DFT results

Sc2InAlN4 (Pmmm) was studied in MACE-MPA-0 (machine-learned potential) (remark: doubtful: the cell and its end members may not have kept one structure), where its mixing energy relative to Sc3AlN4 and In3AlN4 in the Pmmm structure equals 5.107 meV/atom.